Computed values

* Sc6GaTe2 (P-62m): DFT (PBE) mean density of states in a window of roughly ±0.2 eV centred on EF 1.178 states/eV per atom
* MoAg (Cmmm, no. 65): DFT (PBEsol) mean density of states in a window of roughly ±0.2 eV centred on EF 0.671 states/eV per atom, mean Fermi velocity ⟨vF⟩ 5.652 10⁵ m/s, Hill shear modulus 58.02 GPa, Young's modulus (Voigt–Reuss–Hill average) 158.4 GPa, ν_VRH 0.365, isotropic aggregate VP 5.040 km/s
* GeSiCSn (P3m1, no. 156): LAK mean density of states in a window of roughly ±0.2 eV centred on EF 0.025 states/eV per atom
* ScCo6InN2 (P4/mmm), -3% biaxial strain in the (001) plane: DFT (PBEsol) mean density of states in a window of roughly ±0.2 eV centred on EF 0.744 states/eV per atom, spin polarization near the Fermi level -17.53 %, largest on-site spin moment 0.807 Bohr magnetons, ΔE vs. the undeformed cell 26.82 meV/atom, average of the two in-plane principal stresses (tension taken as positive) -13.37 GPa
* YZn3PAs2 (P-6m2, no. 187), +2.25% biaxial strain in the (11-20) plane: PET-OMAD-S (machine-learned potential) average volume per atom 26.0 Å³/atom
* Fe3Au3O8 (R32, no. 155), -2% biaxial strain in the (0001) plane: DFT (PBE) average volume per atom 12.2 Å³/atom
* SiGeC14 (Imm2), +1.5% biaxial strain in the (001) plane: PET-OMAD-S (machine-learned potential) ΔE vs. the undeformed cell 7.070 meV/atom, average of the two in-plane principal stresses (tension taken as positive) 10.60 GPa
* IrCo (R-3m), +3.6% uniaxial strain along [11-20]: DFT-LDA total magnetic moment per atom 0.00 μ_B/atom